Computed values

Crystal & Space group & Functional & Calculated minimum vertical band gap [eV] \\
\hline
Al2As3GaInP & Amm2 & HSE06@PBE & 1.226 \\